r²SCAN gives tantalum interstitial migration in WSi2 (I4/mmm, tetragonal) a Ta magnetic moment at the saddle point of 0.0 Bohr magnetons, a relaxation volume at the saddle point of 32.0 Å3, a minimum Ta-Si distance at the transition state of 2.27 Å and a minimum Ta-W distance at the transition state of 2.52 Å.
r²SCAN gives tantalum interstitial migration in Ti5Si3 (P6_3/mcm, hexagonal) a magnetic moment of Ta in the lowest-energy state of 0.0 Bohr magnetons, a ground-state relaxation volume of 13.6 Å3, a minimum Ta-Si distance in the ground state of 2.59 Å and a minimum Ta-Ti distance in the ground state of 3.11 Å.